Simulation summary

DFT-r2SCAN predicts that AgSn$_5$Sr$_2$ (I4mm) has a N(E$_F$) including spin-orbit coupling of 0.48 per eV per atom.

r²SCAN+rVV10 predicts that Hg3Tl6SeS2 (C2/m) has a N(E$_F$) including spin-orbit coupling of 0.20 per eV per atom.

DFT-r2SCAN predicts that Au$_6$Mn$_2$Pt (C2/m) has a N(E$_F$) including spin-orbit coupling of 0.30 per eV per atom.

DFT-r2SCAN gives Cu$_2$RbSeTe (I4mm) a N(E$_F$) including spin-orbit coupling of 0.29 per eV per atom.